DFT results

When a 2D form of H2P2ZrO6 (#164) (1 layer) is calculated with rVV10, the ionization potential is 6.64 eV.
When a sheet of 1T-SnSe2 (P-3m1) (2 layers) is calculated with PBE+D3, the ionization potential is 6.06 eV.
We ran HSE06@PBE on a (110)-cut slab of sodium iodide (NaI) (about 11 Å thick, with Rb for the outermost Na) and found that its ionization potential is 5.02 eV.
When the (100) surface of germania (GeO2) (#96) (5.0 Å film) is calculated with vdW-DF-cx, the ionization potential is 8.43 eV.
When a 2D form of MoSeTe (#164) (3 layers) is calculated with optB88-vdW (remark: doubtful), the ionization potential is 3.69 eV.
We ran revPBE+D3(BJ) on a sheet of Sn3GeSe8 (P2/m) (2 layers) and found that its ionization potential is 5.74 eV.
We ran PBE+D3(BJ) on the (11-20) surface of lithium aluminum disulfide (LiAlS2) (#160) (3.8 Å film) and found that its ionization potential is 6.66 eV.
When InAl3N4(11-20) surface (#156) (4.8 Å film) is calculated with DFT-PBEsol, the ionization potential is 5.28 eV.
We ran DFT-PBE on a 2D form of Ge3Si3P4As2 (remark: doubtful) and found that its ionization potential is 5.48 eV.
We ran HSE06@PBE on a 2D form of InAlS3 (#8) (1 layer) (remark: doubtful) and found that its ionization potential is 7.08 eV.
We ran DFT-PBE on SiSn(11-20) surface (#166) (4.2 Å film, hydrogen-capped) and found that its ionization potential is 5.06 eV.
When a 2D form of MnGeCl6 (#146) (2 layers) is calculated with DFT (LDA), the ionization potential is 6.12 eV.
We ran LAK on the (010) surface of silver aluminate (AgAlO2) (#33) (3.4 Å film) and found that its ionization potential is 6.33 eV.
We ran RPBE on the (100) surface of KAg2SbTe4 (I-42m) (7.3 Å film) and found that its ionization potential is 3.97 eV.
We ran DFT-r2SCAN on alpha-lead(II) fluoride(001) surface (15.3 Å film) and found that its ionization potential is 6.55 eV.
When the (010) surface of AgCuSnSe3 (Cm) (6.2 Å film) is calculated with DFT-PBE, the ionization potential is 5.01 eV.
When the (100) surface of silica (SiO2) (#4) (13.0 Å film) is calculated with DFT-r2SCAN, the ionization potential is 7.15 eV. As measured, SiO2 (amorphous) has an ionisation energy of 9.4 eV.
We ran DFT-PBEsol on Ga4AlPAs4(100) surface (#119) (4.0 Å film) and found that its ionization potential is 5.35 eV.
When the (11-20) surface of MgZnO2 (R3m) (4.9 Å film) is calculated with DFT-PBE, the ionization potential is 5.47 eV.
When GaAlN2(11-20) surface (#160) (4.7 Å film) is calculated with DFT-r2SCAN, the ionization potential is 5.50 eV.
We ran HSEsol on the (10-10) surface of tin carbide (SnC) (#186) (9.2 Å film, hydrogen-capped) and found that its ionization potential is 5.06 eV.
When a sheet of Sb2Te3 (R-3m) (3 layers) is calculated with r²SCAN+D3(BJ), the ionization potential is 4.57 eV.
We ran WC on GeCSi4(110) surface (#2) (13.8 Å film) and found that its ionization potential is 4.85 eV.
We ran PBE0@PBE on hexagonal gallium nitride(10-10) surface (5.5 Å film) and found that its ionization potential is 6.96 eV. In the lab, GaN (P63mc) shows an ionisation energy of 7.5 eV (p-type; sum of electron affinity and band gap).
We ran DFT-PBEsol on InGaAlSb3(010) surface (#44) (4.4 Å film) and found that its ionization potential is 4.89 eV.
When a sheet of β-GaSe (P63/mmc) (1 layer) is calculated with r²SCAN+D3(BJ), the ionization potential is 6.09 eV. As measured, GaSe (phase not stated) has an ionisation energy of 5.4 eV.
We ran HSE03 on Mg2Cl3Br(11-20) surface (#187) (10.8 Å film) and found that its ionization potential is 7.33 eV.
When the (10-10) surface of Sr2MgH6 (P-3m1) (4.7 Å film) is calculated with DFT-PBEsol, the ionization potential is 2.43 eV.
When SiGe(0001) surface (#166) (19.2 Å film, hydrogen-capped) is calculated with WC, the ionization potential is 4.44 eV.
We ran SCAN on the (11-20) surface of Al2GaAs3 (P3m1) (6.0 Å film) and found that its ionization potential is 5.46 eV.
When the (10-10) surface of wurtzite GaAs (P63mc) (10.5 Å film) is calculated with DFT-PBE, the ionization potential is 4.90 eV. In experiments on GaAs (phase not stated), the ionisation energy is 5.47 eV (photothreshold).
When the (11-20) surface of PbSb2O6-type CaSb2O6 (P-31m) (7.9 Å film) is calculated with DFT-r2SCAN, the ionization potential is 7.50 eV.